With DFT-r2SCAN, we obtain for an O atom (of a hydroxyl; neighbours Zn at 2.10 Å (which has 4 O), In at 2.21 Å (5 O), In at 2.28 Å (5 O); H at 1.007 Å; 1.01 Å from the defect) at interstitial H (charge +1; as a hydroxyl; nearest metals Ga at 2.5 Å, Zn at 2.6 Å, In at 2.7 Å, Zn at 2.8 Å and In at 3.0 Å) in a-In–Ga–Zn–O with cation ratio In:Ga:Zn = 2:1:1 (remark: not checked against measurements; a learned potential made the glass; includes a lasting rearrangement of the glass; without the cell's charged background, about 0.2 eV higher per unit of positive charge; with the core hole its sign may differ) an initial-state O 1s core-level binding energy shift relative to the O average in the defect-free film of 0.70 eV and a defect-induced initial-state shift in the O 1s binding energy of the same atom of 1.12 eV.

With DFT-r2SCAN, we obtain for an O atom (bonded to 4 In; 2.94 Å from the defect) at an O vacancy (charge +2; the missing O was bonded to 4 In; nearest metals In at 2.4 Å, In at 2.5 Å, In at 2.6 Å, In at 3.1 Å and In at 3.2 Å) in amorphous In-Ga oxide (In:Ga = 3:1) (remark: not checked against measurements; a learned potential made the glass; includes a lasting rearrangement of the glass; without the cell's charged background, about 0.2 eV higher per unit of positive charge; with the core hole its sign may differ) an initial-state O 1s core-level binding energy shift relative to the O average in the defect-free film of 0.16 eV and a defect-induced initial-state shift in the O 1s binding energy of the same atom of 0.24 eV.